Calculated properties

Task: estimate the time-dependent r²SCAN result for Rb2RuO4 [Pnma].
Answer: energy of the dominant peak in the electron energy-loss spectrum from time-dependent DFT 26.4 eV

Task: estimate the time-dependent LDA result for V3S4 [C2/m].
Answer: energy of the dominant peak in the electron energy-loss spectrum from time-dependent DFT 22.3 eV

Task: estimate the time-dependent r²SCAN result for ScB4 [P4/mbm].
Answer: energy of the dominant peak in the electron energy-loss spectrum from time-dependent DFT 21.5 eV

Q: What does time-dependent r²SCAN give for GdTe2 [Immm]?
A: The energy of the dominant peak in the electron energy-loss spectrum from time-dependent DFT is 16.2 eV.

Q: What does time-dependent r²SCAN give for FeSi-type OsSi?
A: The energy of the dominant peak in the electron energy-loss spectrum from time-dependent DFT is 24.8 eV.

Task: estimate the time-dependent r²SCAN result for Cu2InBS4 [I-4].
Answer: energy of the dominant peak in the electron energy-loss spectrum from time-dependent DFT 19.8 eV

Task: estimate the time-dependent r²SCAN result for ZrMnSi2 [Immm].
Answer: energy of the dominant peak in the electron energy-loss spectrum from time-dependent DFT 19.6 eV

Task: estimate the time-dependent r²SCAN result for BaLaMgRuO6 [Pc].
Answer: energy of the dominant peak in the electron energy-loss spectrum from time-dependent DFT 30.0 eV

Q: What does time-dependent LDA give for Si2BAs [I-42d]?
A: The energy of the dominant peak in the electron energy-loss spectrum from time-dependent DFT is 18.7 eV.

Q: What does time-dependent r²SCAN give for Pr2Rh2Cu [Cmce]?
A: The energy of the dominant peak in the electron energy-loss spectrum from time-dependent DFT is 30.7 eV.

Task: estimate the time-dependent r²SCAN result for V2P [Pnma].
Answer: energy of the dominant peak in the electron energy-loss spectrum from time-dependent DFT 22.8 eV

Q: What does time-dependent r²SCAN give for Sr3RuO6 [P2_1/c]?
A: The energy of the dominant peak in the electron energy-loss spectrum from time-dependent DFT is 32.5 eV.

Q: What does time-dependent r²SCAN give for CdZnSi2P4 [I-4]?
A: The energy of the dominant peak in the electron energy-loss spectrum from time-dependent DFT is 17.4 eV.

Task: estimate the time-dependent r²SCAN result for MnFeGa [Pnma].
Answer: energy of the dominant peak in the electron energy-loss spectrum from time-dependent DFT 19.4 eV

Task: estimate the time-dependent LDA result for half-Heusler LiAlSi.
Answer: energy of the dominant peak in the electron energy-loss spectrum from time-dependent DFT 14.7 eV

Q: What does time-dependent r²SCAN give for La2CuSb4 [P-4m2]?
A: The energy of the dominant peak in the electron energy-loss spectrum from time-dependent DFT is 15.0 eV.